Computed values

gaseous LaCl2(NEt2) (name: dichloro(diethylamido)lanthanum) was studied in ωB97M-V//ωB97X-D3(BJ), where its La 6s weight in the excess-electron MO of the relaxed anion equals 43 %, its La 5d weight in the excess-electron MO of the relaxed anion equals 36 %, its proportion of the added electron's orbital lying outside the occupied shells of the free atoms at the optimized anion geometry equals 19 % and its root-mean-square orbital radius r<sub>rms</sub> of the excess electron (relaxed anion) equals 2.6 Å.

Within ωB97M-V//ωB97X-D3(BJ), gaseous LaCl2(NHtBu) (name: (tert-butylamido)dichlorolanthanum) is found to have a La 6s weight in the excess-electron MO of the relaxed anion of 41 %, a La 5d weight in the excess-electron MO of the relaxed anion of 37 %, a proportion of the added electron's orbital lying outside the occupied shells of the free atoms at the optimized anion geometry of 20 % and a root-mean-square orbital radius r<sub>rms</sub> of the excess electron (relaxed anion) of 2.6 Å.